According to CHGNet 0.3.0 (machine-learned potential), H6MnNa3 in R-3 (-2.4% biaxial strain in the (11-20) plane) (remark: without LO-TO splitting) has a maximum zone-center phonon frequency (no LO-TO splitting) of 2032 cm⁻¹.

According to mBEEF, GaIn2P3 in I-4m2 (-0.75% biaxial strain in the (001) plane) has a computed E_g^dir of 1.332 eV.

According to PET-OMAD-S (machine-learned potential), Nb3V2Zn in Cmmm has an incompressibility of 154 GPa.

At the GW (G₀W₀@r²SCAN) level, BaGaPO in P3m1 shows a computed E_g^dir of 2.764 eV.

According to LDA, ordered Ge0.875Si0.125 in Cm has a lowest optical phonon frequency at Γ (imaginary shown as negative) of 64.91 cm⁻¹.

According to HSEsol+SOC, Cr2MoVN4 in P3m1 (+0.8% biaxial strain in the (0001) plane) has a density of states within about 0.2 eV of the Fermi energy of 0.324 states/eV per atom, a strain energy per atom of 2.857 meV/atom and an average of the two in-plane principal stresses (tension taken as positive) of 6.598 GPa.

At the PBEsol level, AsBaMn in P4/nmm shows an incompressibility of 31 GPa.

According to rVV10, Pd2PtS4SeTe in P1 has an enthalpy of formation of -0.32 eV per atom.